Simulation summary

| Formula | Symmetry | Method | Bulk modulus [GPa] |
|---|---|---|---|
| Be5Ge2Si3N10 | No. 82 | DFT (r2SCAN) | 226 |
| Ta2VCdP2S2 | No. 166 | DFT (r2SCAN) | 80 |
| Ba5PS3 | No. 10 | r2SCAN+rVV10 | 23 |
| Th2CuGa2Si3 | P3m1 | DFT (r2SCAN) | 103 |
| CaHfN2 | No. 166 | DFT (r2SCAN) | 181 |
| NbMo3Co4Si4 | No. 5 | DFT (r2SCAN) | 256 |
| SrAgTe2 | No. 129 | DFT (r2SCAN) | 38 |
| Rb2CdBr2F2 | No. 139 | r2SCAN+rVV10 | 30 |
| Ba5P3 | No. 166 | r2SCAN+rVV10 | 12 |
| NbMoN3 | No. 63 | DFT-PBEsol | 301 |
| NaBa2Sr2SiS4 | I-4 | DFT (r2SCAN) | 40 |
| Hf12N13 | No. 148 | DFT (r2SCAN) | 265 |
| ZnGaSbTe | No. 31 | r2SCAN+rVV10 | 53 |
| CaYAlO4 | Pnma | DFT (r2SCAN) | 133 |
| KHf4Nb2N9 | P2/m | DFT (r2SCAN) | 152 |
| Zr2VAl3 | No. 63 | DFT (r2SCAN) | 120 |
| InAlN2 | No. 33 | DFT (r2SCAN) | 174 |
| Co5Ir2Pd8 | No. 87 | DFT (r2SCAN) | 198 |
| Y11CrW12O48 | No. 10 | r2SCAN+U | 195 |
| ScZr3C2NHF | No. 160 | DFT (r2SCAN) | 160 |
| Mg3AlTe4 | P2/m | DFT (r2SCAN) | 27 |
| K2SnTe5 | No. 140 | r2SCAN+rVV10 | 21 |
| Co2NiGe3 | P212121 | DFT (r2SCAN) | 156 |
| Ba2SeF2 | I4/mmm | r2SCAN+rVV10 | 49 |
| Li4Cu2Zn7Al4Se16 | No. 121 | DFT (r2SCAN) | 56 |
| Au6AlSe2 | No. 5 | DFT (r2SCAN) | 75 |
| SrPbS2 | No. 166 | r2SCAN+rVV10 | 58 |
| Ba9Bi2S6 | P-31m | r2SCAN+rVV10 | 33 |
| KNbO2 | No. 189 | DFT (r2SCAN) | 123 |
| NaBaLaWO6 | No. 4 | r2SCAN+U | 91 |
| PrBi8Fe7(BO3)16 | R-3 | r2SCAN+U | 146 |
| KSb(PO4)2 | No. 148 | DFT (r2SCAN) | 29 |